Cd3Hg2SeTe4 (R3m), -2.4% biaxial strain in the (10-10) plane; GGA-PBEsol; lowest Γ-point phonon frequency excluding acoustic modes (imaginary reported as negative): 14.78 cm⁻¹